Simulation summary

Within r²SCAN+rVV10 with HSE06 band edges, Fmmm Cs2P3(111) on R-3m NaTlO2(10-11) is found to have a valence band discontinuity ΔEv (positive if higher in the film) of 1.83 eV and a conduction band discontinuity ΔEc (positive if higher in the film) of 1.39 eV.
the cubic ZnGa₂O₄ (110)/orthorhombic SrN₆ (011) interface was studied in r²SCAN+rVV10 with HSE06 band edges, where its valence band discontinuity ΔEv (positive if higher in the film) equals -0.458 eV and its conduction band discontinuity ΔEc (positive if higher in the film) equals -0.953 eV.
the cubic CdTe (110)/hexagonal BaAgSb (101̄2) interface was studied in r²SCAN+rVV10 with HSE06 band edges, where its valence band discontinuity ΔEv (positive if higher in the film) equals -0.996 eV and its conduction band discontinuity ΔEc (positive if higher in the film) equals -0.0593 eV.
the cubic InSb (110)/orthorhombic MoO₃ (100) interface was studied in r²SCAN+rVV10 with HSE06 band edges, where its valence band discontinuity ΔEv (positive if higher in the film) equals 2.97 eV and its conduction band discontinuity ΔEc (positive if higher in the film) equals -0.150 eV.
the monoclinic YTaO₄ (010)/rhombohedral Sb₂Te₃ (0001) interface was studied in r²SCAN+rVV10 with HSE06 band edges, where its valence band discontinuity ΔEv (positive if higher in the film) equals -3.36 eV and its conduction band discontinuity ΔEc (positive if higher in the film) equals 2.06 eV.
Within r²SCAN+rVV10 with HSE06 band edges, the cubic ZnGa₂O₄ (111)/trigonal Mg₃Nb₆O₁₁ (0001) interface is found to have a valence band discontinuity ΔEv (positive if higher in the film) of -2.82 eV and a conduction band discontinuity ΔEc (positive if higher in the film) of 0.419 eV.
Within r²SCAN+rVV10 with HSE06 band edges, the cubic ScAuSn (110)/chalcopyrite AgAlTe₂ (101) interface is found to have a valence band discontinuity ΔEv (positive if higher in the film) of 1.09 eV and a conduction band discontinuity ΔEc (positive if higher in the film) of -0.721 eV.
Within r²SCAN+rVV10 with HSE06 band edges, the monoclinic PbTi₃O₇ (100)/orthorhombic Rb₂PtS₂ (001) interface is found to have a valence band discontinuity ΔEv (positive if higher in the film) of -2.03 eV and a conduction band discontinuity ΔEc (positive if higher in the film) of -1.16 eV.